Simulation summary

r²SCAN gives an In atom (bonded to 4 O and 1 H; to 5 O without the defect; 2.30 Å from the defect) at an O vacancy holding one H (charge +1; as H on metal; the missing O was bonded to 2 In and 2 Zn; nearest metals Zn at 1.8 Å, In at 2.1 Å, In at 2.3 Å, Zn at 2.5 Å and In at 3.1 Å) in amorphous InGaZnO_x (In/Ga/Zn molar ratio 1/1/2) (remark: such values missed their lab check, which had only other elements; a learned potential made the glass) a nuclear quadrupole interaction constant C_Q(¹¹⁵In) of -278 MHz and a quadrupolar asymmetry of 0.49.
HSE gives wurtzite GaN with 33.3% In on the cation sublattice (cell and ions relaxed to zero stress, one Ga32In16N48 SQS cell, single ferroelectric domain) (remark: not checked against measurements) a piezoelectric tensor element e33 of 0.92 C/m², a piezoelectric tensor element e31 of -0.47 C/m², a piezoelectric tensor element e15 of -0.33 C/m² and an effective thin-film piezoelectric coefficient e31,f of -0.75 C/m².
r2SCAN+rVV10 predicts that a single Ni adatom on W(100) (remark: the slab's magnetism may be an artefact) has an adatom–W bond length (shortest) at the most stable site of 2.49 Å, an adatom z coordinate at its ground-state site, with the clean surface's topmost atom at z = 0 of 1.00 Å, an atoms-in-molecules (AIM) charge at the lowest-energy site of -0.69 e and a magnitude of the adatom's Hirshfeld magnetic moment (spin only) at the lowest-energy site of 0.02 μ_B.
r²SCAN predicts that an interstitial Cs impurity in carbon-doped silicon oxide (SiCOH) with 2 CH3 per 3 Si (+1 charge state, average over supercells) (remark: the glass is a bond-switching model) has a Bader charge on the cesium (Cs) atom at the migration transition state of 0.93 e, a total magnetic moment at the transition state of migration of 0 μ_B, a nearest-neighbour distance of Cs at the migration saddle point of 2.87 Å and a strain energy of the glass at the transition state of migration of 0.68 eV.
LC-ωPBE gives a threefold-coordinated Si atom with one dangling bond and three C neighbours, near the interface between Al2O3 and 4H-SiC(0001) (0.8 Å into the 4H-SiC from interface 1, the Si face, (0001), of 4H-SiC against Al2O3, total charge 0, reaction: Si• + H2O → Si-OH + H) (remark: one path at one site in one model; an end point may not be fully relaxed; more than one step, with one saddle converged; not checked against measurements) an activation barrier in the forward direction of 0.65 eV.
r2SCAN+rVV10 on rescaled PBEsol geometries gives the [1-210] step (for a miscut toward (10-10)) on the (10-11) surface of elemental ruthenium (Ru) (P6_3/mmc, No. 194) (single-height step modelled by the stepped (20-21) surface without reconstruction, terraces 8.5 Å across ending in two closely spaced planes, edge termination most favoured by PBEsol, whose most undercoordinated atom is 8-coordinate Ru) (remark: this method missed its lab check; depends on the convention for the terraces' area, here their perpendicular projection) an energy to form one repeat length of step edge of 307 meV and an E_step per unit length of 113.7 meV/Å.
dielectric-dependent range-separated hybrid r2SCAN gives O interstitial impurity inside a free-standing trigonal-prismatic (2H) WSe2 monolayer (remark: a charge is only barely stable) a charge state with the lowest formation energy at midgap E_F of 0.00 e, a highest stable charge state of 0.00 e and a lower limit of the stable charge-state range of -1 e.
r2SCAN + dilute-defect thermodynamics predicts that TaSi2 (P6222) (0.2 at.% excess Si) (remark: this method missed its lab check on diffusion in compounds; a lower path may exist) has a c-axis effective activation energy for diffusion mediated by Ta vacancies at 300 °C, E_f + E_m of 5.51 eV, an apparent c-axis diffusion activation energy at 300 °C, Si antisite–vacancy complex mechanism, formation plus migration of 4.59 eV, an effective diffusion activation energy parallel to c at 300 °C, divacancy mechanism, including formation and migration terms of 5.92 eV and an effective diffusion activation energy, interstitial Ta, c direction, 300 °C, including formation and migration contributions of 9.84 eV.
HSE06 on r2SCAN geometries predicts that an O atom (bonded to 1 In and 2 Ga; 3.26 Å from the defect) at an O vacancy (charge 0; the missing O was bonded to 1 In and 2 Ga; nearest metals In at 1.5 Å, Ga at 1.8 Å, Ga at 2.5 Å, Ga at 3.4 Å and Ga at 3.7 Å) in amorphous In-Ga oxide (In:Ga = 1:5) (remark: such values missed their lab check; a learned potential made the glass) has an oxygen-17 quadrupolar coupling C_Q of 5.48 MHz.
harmonic transition-state theory on optB88-vdW//rev-vdW-DF2 predicts that the reaction Ni(dmap)* + O* → Ni(CH3N(CH3)CH2C(CH3)O)* + OH* on Ni(111) (dmap: 1-dimethylamino-2-propoxide) (remark: the same calculation in rev-vdW-DF2 missed its lab check on barriers) has a lg(k_f/s⁻¹) at 200 °C, site-normalised, unit coverages of 2.1, a lg(k_f/s⁻¹) at 300 °C, site-normalised, unit coverages of 4.1, a lg(k_f/s⁻¹) at 400 °C, site-normalised, unit coverages of 5.5 and a log10 of the site-normalized backward rate constant in s⁻¹ at unit coverages, 300 °C of 5.3.
one-shot HSE06 on r2SCAN+rVV10 orbitals and geometries gives a free-standing wurtzite (P6_3mc) ZnO(11-20) slab with 10 cation layers (uncapped, lattice free to relax in plane, pre-relaxation areas) (remark: not checked against measurements) a surface energy per unit area (mean of both faces) of 1.03 J/m2 and an energy relative to bulk wurtzite (P63mc) of 187.1 meV per cation.
HSE06 at r2SCAN's lattice gives the O_i–H_i pair in ordered Hf0.5Zr0.5O2 (Pc, No. 7) (polar orthorhombic phase, Hf and Zr in alternate (001) planes, charge +1, at a 3-fold site of O, C1 symmetry, local vibrational mode: the 2nd highest of 4, mainly a stretch of O-O) (remark: its lab check passed, but had no case like this) a harmonic wavenumber of 1066 cm-1.
B2GP-PLYP-D3(BJ)//ωB97X-D3(BJ) predicts that the gas-phase dissociation BH2(SMe) → BH2 + SMe (remark: not checked against measurements) has a bond dissociation energy D_0 of 4.67 eV.
r²SCAN predicts that an O atom (bonded to 2 Ga and 1 Zn; to 3 Ga and 1 Zn without the defect; 3.02 Å from the defect) at an O vacancy holding one H (charge +1; as H on metal; the missing O was bonded to 1 Ga and 3 Zn; nearest metals Ga at 1.8 Å, Zn at 1.9 Å, Zn at 2.9 Å, Zn at 3.1 Å and Ga at 3.3 Å) in InGaZnO4 (amorphous, quench rate = 3 K/ps) (remark: not checked against measurements; a learned potential made the glass; includes a lasting rearrangement of the glass; without the cell's charged background, about 0.2 eV higher per unit of positive charge; with the core hole its sign may differ) has an initial-state contribution to the O 1s binding energy shift from the average over O atoms in the defect-free film of 0.56 eV and an initial-state chemical shift of the O 1s XPS binding energy from the same atom's defect-free value of 0.00 eV.
r2SCAN-D4//ωB97X-D3(BJ) predicts that the gas-phase ion-pair formation e⁻ + CFCl2 → CFCl⁺ + Cl⁻ + e⁻ (remark: not checked against measurements) has a thermochemical threshold at 0 K of 9.07 eV.
r2SCAN+rVV10 gives W_Hf at the 180° domain wall on (010) in polar orthorhombic HfO2 (space group Pca2_1) (Pbca-type wall (tetragonal X_2⁻ mode changes sign, polar layers in register), net charge +2, defect at fractional position (0, 0, 0) of the nonpolar parent, wall area 106 Å² per defect) a shortest W bond length at the most stable site at the domain wall of 1.83 Å, a q_Bader(W) at the most stable domain-wall site of 3.15 e, a shortest W bond length in the preferred domain of 1.83 Å and a Bader charge on W in the energetically favoured domain of 3.15 e.